Computed values

formula, symmetry, case, theory, remark, result
zincblende indium monophosphide, F-43m, "C-Sn pair (C_P–Sn_In), charge 0, atom: Sn with 1 C at 2.18 Å and 3 P at 2.57 Å, part of the defect", r2SCAN ΔSCF, "such values missed their lab check, which had only other elements; one k-point can split like atoms by about 0.3 eV", Sn 3d core-level binding energy shift relative to substitutional Sn on the In site in charge state +1 -0.46 eV; initial-state Sn 3d binding-energy shift with respect to the Sn_In defect with charge +1 -0.49 eV; final-state contribution to the Sn 3d core-level shift relative to Sn on the In site in charge state +1 0.03 eV
a-In–Ga–Zn–O with cation ratio In:Ga:Zn = 3:1:1, -, "In atom (bonded to 6 O; 2.49 Å from the defect) at interstitial H (charge -1; as a hydroxyl; nearest metals Zn at 2.3 Å, In at 2.4 Å, In at 2.5 Å, In at 3.0 Å and In at 3.2 Å)", r2SCAN meta-GGA, "not checked against measurements; a learned potential made the glass; it may ionize in a larger cell; metals trap two of the electrons, and in HSE06 such forms are almost never as stable as charge +1; without the cell's charged background, about 0.2 eV higher per unit of positive charge; with the core hole its sign may differ", initial-state In 1s core-level binding energy shift relative to the In average in the defect-free film -0.21 eV; initial-state chemical shift of the In 1s XPS binding energy from the same atom's defect-free value -0.56 eV
bare Cu(111), -, "surface Cu atom (bonded to 9 Cu, and to Cl and Al of the adsorbate; 0.1 Å above the adsorbate-free surface's top heavy atom; one of 2 alike) beside intact adsorbed AlMeCl2, coverage 1.14 per nm²", r2SCAN on r2SCAN+rVV10 geometries, -, "ground-state Bader charge of Cu 0.06 e; final-state Bader charge of Cu, including the core-hole charge 0.58 e"
unmodified gold (111), -, "ordered monolayer of the sulfonic acid C12H26O3S (R-SO3H → RSO3* + ½ H2, R = dodecyl), 4.58 molecules per nm², 1 per cell", rev-vdW-DF2, without the herringbone reconstruction, total number of gauche linkages in the tails 0 per cell; average number of bonds formed with the substrate 2 per molecule; mean bond length between adsorbate O and surface Au 2.30 Å
interstitial H near the interfaces of Hf0.5Zr0.5O2 over SiO2 on Si(001), -, "0.7 Å into the amorphous SiO2 from interface 2, the first interface of SiO2 with Hf0.5Zr0.5O2, bonded to 1 O at charge +1, bonded to 1 Hf + 1 Zr at charge -1", TASK, "one site in one model; one charge is only metastable; the H stays a proton, with its electrons on the stack's own atoms; its depth differs with its charge; the same calculation in HSE06 missed its lab check", 0/-1 CTL with respect to the VBM of Si -1.28 eV
"lutetium-doped HfO2 in the polar Pca2_1 phase, Lu on 6.25% of cation sites with compensating V_O on 1.56% of O sites", -, "(111) film at -2% biaxial strain, one quasi-random Hf30Lu2O63 cell, uniform polarization reversal through the tetragonal structure", r2SCAN+rVV10, -, V‡ per cation site 33.07 Å³; computed electronic band gap (at the transition state) 4.32 eV
diamond-cubic germanium, Fd-3m, "As-S pair (As_Ge–S_Ge), at the measured lattice, charge +1, C3v symmetry, atom: the defect's S, with 3 Ge as neighbours", r2SCAN meta-GGA, -, largest wavenumber from the one-atom partial Hessian (rest of the lattice frozen) 282 cm⁻¹; single-atom vibrational frequency along the axis of intermediate stiffness with all other atoms frozen 282 cm⁻¹; lowest principal Einstein frequency of the atom with the rest of the lattice held fixed 121 cm⁻¹
gas-phase dissociation ScH(NMe2)2 → ScH(NMe2) + NMe2, -, -, PBE0-D3(BJ)//ωB97X-D3(BJ), not checked against measurements, BDE at 0 K 3.72 eV
single Os atom adsorbed on Pd(100), -, -, RPBE, "the same calculation in r2SCAN+rVV10 missed its lab check on barriers; the adatom is metastable, as it's lower once it enters or rearranges the surface; the program warned about an electronic state; the slab's magnetism may be an artefact", activation energy for adatom exchange with a surface atom 0.217 eV
homogeneous gas-phase protolytic reaction between SiF3OH and H2O producing SiF2(OH)2 and HF, -, -, transition-state theory with Eckart tunneling on PW6B95-D3(BJ)//ωB97X-D3(BJ), the same calculation in ωB97M-V missed its lab check on rates, log₁₀[k∞(100 °C)/(cm³ molec⁻¹ s⁻¹)] -27.1; log₁₀[k∞(200 °C)/(cm³ molec⁻¹ s⁻¹)] -24.4; log₁₀[k∞(300 °C)/(cm³ molec⁻¹ s⁻¹)] -22.6; log₁₀[k∞(400 °C)/(cm³ molec⁻¹ s⁻¹)] -21.3
amorphous Al2O3 with 7.2 OH groups/nm², -, "surface Al atom (bonded to 4 O; 3.0 Å below the adsorbate-free surface's top heavy atom) beside the adsorbed product of the step O-H* + InMe3 → O-InMe2* + CH4, coverage 0.90 per nm²", r2SCAN ΔSCF on r2SCAN+rVV10 geometries, "its lab check passed, but had no case like this; one small patch, and a learned potential made the glass; the surface is metastable, as it has a lower form; the product may have lower forms", Al 2p3/2 BE shift from the substrate signal 0.44 eV; initial-state Al 2p3/2 chemical shift referenced to the substrate signal 0.30 eV; Al 2p3/2 core-level shift from the substrate line (final-state part only) 0.14 eV
non-crystalline Ga-Zn oxide of metal composition Ga:Zn = 5:1, -, "Zn atom (bonded to 4 O; 2.97 Å from the defect) at interstitial H (charge -1; as a hydroxyl; nearest metals Zn at 2.2 Å, Ga at 2.6 Å, Ga at 2.7 Å, Ga at 2.8 Å and Ga at 2.9 Å)", LAK on r2SCAN geometries, such values missed their lab check; a learned potential made the glass; metals trap two of the electrons; includes a lasting rearrangement of the glass, ⁶⁷Zn quadrupolar coupling constant C_Q 15.9 MHz